r²SCAN gives a H–O defect pair (H_{i}–O_{i}) in quartz (silica) (P3221) (charge 0, C1 symmetry, atom: the defect's H, with 1 O as neighbours) a largest principal self-force constant with all other atoms frozen of 43.7 eV/Å², an on-site force constant along the intermediate principal axis (all other atoms fixed) of 3.53 eV/Å², a self-force constant along the softest principal axis with the rest of the lattice frozen of 2.00 eV/Å² and a H − D isotopic difference in harmonic zero-point vibrational energy (ZPVE) of 90 meV.